Simulation summary

formula  system  functional  remark  result
Σ37 (743)[-111] symmetric tilt grain boundary in bcc Ta  -  r2SCAN meta-GGA  not checked against measurements; may depend on the cell's size  Griffith work of fracture to the crystal's plain, relaxed surfaces 4.92 J/m^2
amorphous Ga-Zn mixed oxide with a molar Ga-to-Zn ratio of 1:5  Zn atom (neighbours O at 1.90, 1.93, 1.98 and 2.02 Å; nearest metal Zn at 2.73 Å; 4.25 Å from the defect) at an O vacancy (charge +1; the missing O was bonded to 1 Ga and 3 Zn; nearest metals Ga at 1.7 Å, Zn at 1.8 Å, Zn at 2.8 Å, Zn at 2.8 Å and Zn at 3.1 Å)  HSE06 on r²SCAN geometries  not checked against measurements; a learned potential made the glass; the isotropic part lacks core polarization; this form is never the stable one in HSE06  ⁶⁷Zn isotropic hf coupling 16.5 MHz; smallest-magnitude principal value of the ⁶⁷Zn hyperfine tensor 15.6 MHz; ⁶⁷Zn hyperfine tensor eigenvalue of second-largest magnitude 15.7 MHz; ⁶⁷Zn hyperfine principal value (largest in magnitude) 18.3 MHz
freestanding HfO2 membrane with (100) faces and 6 cation layers, derived from the cubic Fm-3m polymorph  unpassivated, symmetry enforced  one-shot HSE06 on r²SCAN+rVV10 orbitals and geometries  not checked against measurements; keeps its phase only while its symmetry is held; the k-mesh can miss a band edge  ionisation energy (mean of both faces) 7.63 eV; mean of the top- and bottom-surface EAs 3.94 eV; calculated VBM–CBM gap (counting any surface states) 3.69 eV
bare TiN(100)  reaction OctPO3H2 → C8H18O3P* + H* (by O-H scission, with the H going to the surface's N; OctPO3H2 = octylphosphonic acid), 1.78 nm² cell  rev-vdW-DF2//r²SCAN+rVV10  not checked against measurements  energy change of reaction from isolated reactants to adsorbed products -2.54 eV